DFT results

| crystal | symmetry | system | method | calculated min. direct gap [eV] |
|---|---|---|---|---|
| pyrite-type CdS2 | Pa-3, No. 205 | uniaxially strained by +1% along [111] | HSE06@PBE | 2.425 |
| ZrHf2S6 | P-3m1, No. 164 | uniaxially strained by +1.5% along [1-100] | DFT-LDA | 1.219 |
| ZrHfSr2O6 | P2_1/c, No. 14 | ε_biax = +0.8% in the (001) plane | GGA-PBE | 3.814 |
| SnSi9 | I-4m2, No. 119 | uniaxially strained by +0.5% along [001] | GGA-PBEsol | 0.183 |
| AlSc4BN6 | P3m1, No. 156 | - | HSE03 | 3.075 |
| KAsO2 | Pbcm, No. 57 | - | PW91 | 3.744 |
| ZrSrO3 | Pm-3m, No. 221 | lattice parameters set to SrTiO3 values | GW (G0W0@PBE) | 5.286 |
| Mg2SiGeO6 | Cm | +3.38% shear strain between [010] and [100] | DFT-LDA | 3.251 |